Simulation summary

compound; space group; case; functional; result
BiCaCoLa2; #74; +1% equibiaxial strain in (001); SevenNet-l3i5 (machine-learned potential); "total energy per atom referenced to zero strain 0.989 meV atom⁻¹; average in-plane stress (σ_xx + σ_yy)/2 (tensile > 0) 0.506 GPa"
MgMnSi; #129; +2.4% [001] uniaxial strain, lateral dimensions fixed; rVV10; "total energy per atom referenced to zero strain 4.348 meV atom⁻¹; σ_uniaxial (tensile > 0) 3.611 GPa"